rocksalt MgO, (001) film at -2% biaxial strain, space group I4/mmm, pseudocubic axes a ≤ b / PBEsol on r²SCAN+rVV10 geometries (remark: not checked against measurements) / site-averaged aa component of the Mg Born effective charge tensor: 1.94 e / site-averaged b-axis Born effective charge of magnesium: 1.94 e / average Born effective charge of Mg along the c axis: 1.97 e / site-averaged aa component of the O Born effective charge tensor: -1.94 e / site-averaged b-axis Born effective charge of oxygen: -1.94 e / average Born effective charge of O along the c axis: -1.97 e